With MS2, we obtain for the (110) surface plane of pyrite-type RuS₂ in Pa3̄ (7.9 Å film) an E_vac − E_CBM of 4.51 eV.
With DFT-HSE06, we obtain for Ir_Co in intermetallic Hf₃Co₂Cu₃ in P31m (1 in 6) an electronic DOS in a window of about ±0.4 eV centered on the Fermi energy of 0.397 states/eV per atom.
With DFT-r2SCAN, we obtain for Al₃Ga₅N₄P₄ in P1 a directional harmonic mean hole mass ⟨1/mh*⟩⁻¹ of 0.455 m_e and a ΔE_mix vs. Cm Ga₂NP and Cm Al₂NP of 18.80 meV/atom.
Calculations on Se substituting for As in K2CaMgAs2 in P-4m2 (1 in 8) with DFT-r2SCAN yield a ΔE_sub of -0.17 eV.